Computed values

At the r²SCAN+rVV10 level, the reaction Si (adatom) + Ga (top layer) → Si (top layer) + Ga (adatom) (an adatom's exchange into the top layer) on clean (10-10) surface of GaN (1.32 nm² cell) (remark: not checked against measurements) shows a reaction energy of -1.49 eV.
According to DFT-HSE06, an O vacancy plus added NH near the interface between amorphous HfO2 and the amorphous In2O3 beneath it (0.0 Å into the amorphous HfO2 from interface 1) (remark: one site in one model; the passivant doesn't stay bonded at the defect; its depth differs with its charge; this method missed its lab check) has an isotropic N-14 hyperfine coupling of the atom with the most spin (charge state +3) of 23.7 MHz.